At the transition-state theory on rev-vdW-DF2//r2SCAN+rVV10 level, the reaction O-H* + O-AlCl2* → (O)2AlCl* + HCl (later ligand exchange; following O-H* + AlCl3 → O-AlCl2* + HCl; the grafted Al is bonded to one O and two OH of the surface) on hydroxylated (0001) surface of α-Al₂O₃ with a bridging OH density of 15.3 nm⁻² (surface supercell of 1.37 nm²) (remark: r2SCAN+rVV10 missed its lab check on barriers; the products lie above the transition state) shows a log₁₀ of the first-order rate constant for barrier crossing at 100 °C, in s⁻¹ of 6.8, a log₁₀ of the first-order rate constant for barrier crossing at 200 °C, in s⁻¹ of 8.0, a log₁₀ of the first-order rate constant for barrier crossing at 300 °C, in s⁻¹ of 8.8 and a log₁₀ of the first-order rate constant for barrier crossing at 400 °C, in s⁻¹ of 9.3.
At the GGA-PBEsol level, rutile TiO2 with 4 Sb for Ti and 1 Ti vacancy in 12 formula units (lowest arrangement found, stress-free, space group Pmm2, the ideal rutile cell's axes a ≤ b, single domain at 0 K and fixed strain) (remark: the same calculation in r2SCAN+rVV10 missed its lab check; the rutile cell can't hold a distortion that may lower it; the cell is polar, so this may be a frozen ferroelectric's response; its symmetry isn't settled; undoped rutile TiO2 comes out much too soft) shows a large-signal εr (E ∥ b, ±1 MV/cm) of 95.2, a b-axis polarization induced by an electric field of 1 MV/cm of 8.34 μC/cm2 and a stored energy density U under an electric field of 1 MV/cm along b of 2.98 J/cm³.